Calculated properties

Ni$_{2}$O$_{4}$Si spinel, $\mathrm{Sc_{Ni}}$ defect, 1 in 16 by PBEsol => substitution energy -6.2 eV
trigonal Si$_{2}$Ta (P3$_{1}$12), $\mathrm{Sb_{Ta}}$ defect, 1 in 9 by PBEsol => substitution energy 5.4 eV
CaCdPH (P63mc), Lu substituting for Ca, 1 in 8 by r2SCAN+SOC (remark: doubtful) => substitution energy 1.1 eV
hexagonal C$_{2}$InNb$_{4}$Ni (P$\bar{6}$m2), $\mathrm{Pt_{Ni}}$ defect, 1 in 4 by PET-OMat-S (machine-learned potential) => substitution energy -1.0 eV
tetragonal InLa$_{2}$Pd$_{3}$Si$_{4}$ (P$\bar{4}$m2), $\mathrm{Ag_{Pd}}$ defect (5-fold site), 1 in 12 by r2SCAN => substitution energy 1.8 eV
hexagonal Ge$_{3}$Hf$_{5}$ (P6$_{3}$/mcm), $\mathrm{Ru_{Hf}}$ defect (15-fold site), 1 in 20 by SevenNet-0 (machine-learned potential) => substitution energy 1.3 eV
hexagonal Ni$_{3}$Zn$_{4}$ (P6$_{3}$/m), $\mathrm{Al_{Zn}}$ defect (next to 9 Ni and 3 Zn), 1 in 16 by PET-OMat-S (machine-learned potential) => substitution energy -0.8 eV
cubic Cr$_{3}$Ir (Pm$\bar{3}$n), $\mathrm{Zn_{Ir}}$ defect, 1 in 8 by optPBE-vdW => substitution energy 0.9 eV